Task: estimate the CCSD(T)//ωB97X-D3(BJ) result for the gas-phase dissociation Al(OEt) → Al + OEt (remark: not checked against measurements; a structure keeps a stray imaginary mode).
Answer: bond dissociation energy at 0 K 5.07 eV

Q: What does B2GP-PLYP-D3(BJ)//ωB97X-D3(BJ) give for the gas-phase dissociation SiH3(OiPr) → SiH3 + OiPr (remark: not checked against measurements)?
A: The bond dissociation energy at 0 K is 4.77 eV.

Q: What does B2GP-PLYP-D3(BJ)//ωB97X-D3(BJ) give for the gas-phase dissociation AlMe3(C2H4) → AlMe2(C2H4) + CH3 (remark: not checked against measurements)?
A: The bond dissociation energy at 0 K is 2.64 eV.

Q: What does ωB97M-V//ωB97X-D3(BJ) give for the unimolecular decomposition of PtOBr(g) to PtBr(g) and O(g) (remark: not checked against measurements; unsure, as CCSD(T) disagrees; a ground state's spin is unsure; spin-contaminated)?
A: The bond dissociation energy at 0 K is 3.52 eV.